{"formula": "ordered MoS1.25Se0.75", "sg": "#6", "case": "Pm order with 25% unlike pairs", "xc": "rVV10", "remark": "doubtful: it includes the strain energy of another functional's geometry", "energy relative to the Pm order with 50% unlike pairs [meV/atom]": 4.993}